Crystal	Space group	Functional	Formation energy [eV per atom]
tetragonal RuIrGe2	P4/mmm, #123	DFT-PBEsol	-0.1